DFT results

| Crystal | Space group | Functional | Result |
|---|---|---|---|
| Cr2MnIrN | Pmm2, No. 25 | r²SCAN | electric field gradient Vzz at Mn -3.73 ×10²¹ V/m²; Mn quadrupolar asymmetry parameter ηQ 0.10; size of the Mn NMR quadrupolar coupling CQ 29.8 MHz; highest-frequency Mn NQR line 8.92 MHz; electric field gradient Vzz at N -1.45 ×10²¹ V/m²; N quadrupolar asymmetry parameter ηQ 0.92 |
| Rh2PdPt3 | P4/mmm, No. 123 | r²SCAN | electric field gradient Vzz at Rh -0.96 ×10²¹ V/m²; Rh quadrupolar asymmetry parameter ηQ 0.00; electric field gradient Vzz at Pd 0.92 ×10²¹ V/m²; Pd quadrupolar asymmetry parameter ηQ 0.00; size of the Pd NMR quadrupolar coupling CQ 14.7 MHz; highest-frequency Pd NQR line 4.41 MHz |
| KPdF6 | R-3m, No. 166 | r²SCAN | electric field gradient Vzz at K 0.86 ×10²¹ V/m²; K quadrupolar asymmetry parameter ηQ 0.00; size of the K NMR quadrupolar coupling CQ 1.26 MHz; highest-frequency K NQR line 0.628 MHz; electric field gradient Vzz at F 21.4 ×10²¹ V/m²; F quadrupolar asymmetry parameter ηQ 0.22 |
| GaGeSb | P-3m1, No. 164 | r2SCAN+rVV10 | electric field gradient Vzz at Ga -5.22 ×10²¹ V/m²; Ga quadrupolar asymmetry parameter ηQ 0.00; size of the Ga NMR quadrupolar coupling CQ 21.6 MHz; highest-frequency Ga NQR line 10.8 MHz; electric field gradient Vzz at Ge 0.03 ×10²¹ V/m²; electric field gradient Vzz at Sb 18.8 ×10²¹ V/m² |
| LaRhCu2 | Pmmn, No. 59 | r²SCAN | electric field gradient Vzz at Cu 5.61 ×10²¹ V/m²; Cu quadrupolar asymmetry parameter ηQ 0.15; size of the Cu NMR quadrupolar coupling CQ 29.8 MHz; highest-frequency Cu NQR line 15.0 MHz |
| Ce3WN6 | Cmc2_1, No. 36 | r²SCAN | electric field gradient Vzz at W -34.8 ×10²¹ V/m²; W quadrupolar asymmetry parameter ηQ 0.21 |
| Y2PtGe2 | P4/mbm, No. 127 | r²SCAN | electric field gradient Vzz at Y -2.37 ×10²¹ V/m²; Y quadrupolar asymmetry parameter ηQ 0.01; electric field gradient Vzz at Ge -12.6 ×10²¹ V/m²; Ge quadrupolar asymmetry parameter ηQ 0.35; size of the Ge NMR quadrupolar coupling CQ 59.7 MHz; highest-frequency Ge NQR line 9.85 MHz |
| Sc12Ni6Al | Im-3, No. 204 | r²SCAN | electric field gradient Vzz at Sc -1.45 ×10²¹ V/m²; Sc quadrupolar asymmetry parameter ηQ 0.89; size of the Sc NMR quadrupolar coupling CQ 7.71 MHz; highest-frequency Sc NQR line 1.51 MHz; electric field gradient Vzz at Ni -6.97 ×10²¹ V/m²; Ni quadrupolar asymmetry parameter ηQ 0.80 |